First-principles data

Calculations on F2 on NH-covered TiN(111) (θ = 1 ML NH, next-layer N sites) (coverage 1.08 per nm², reacted: split into 2 × F (on Ti), 1 F-F bond opened) with r²SCAN+rVV10 (remark: an idealized termination) yield a shortest interfacial F-Ti bond, adsorbate F to substrate Ti of 1.83 Å and a shortest H···F hydrogen-bond distance (surface N-H donor) of 2.20 Å.
Calculations on atomic F adsorbed on bare C54-TiSi2(001) (surface coverage 0.64 /nm²) with rev-vdW-DF2 (remark: the thin slab distorts; the surface is metastable, as it has a lower form) yield a shortest interfacial F-Ti bond, adsorbate F to substrate Ti of 1.81 Å.
With r²SCAN+rVV10, we obtain for atomic F adsorbed on fluorinated anatase TiO2(101), with 5.2 terminal F and 5.2 bridging F per nm² (surface coverage 0.86 /nm²) a shortest interfacial F-Ti bond, adsorbate F to substrate Ti of 2.02 Å.